DFT results

MS2 gives monoclinic Cs₄Pb₄Br₁₁Cl (Pm, no. 6) (remark: doubtful: it includes the strain energy of another functional's geometry) a ΔH_mix relative to CsPbBr₃ (Pnma) and CsPbCl₃ (Pnma) of 1.859 meV atom⁻¹.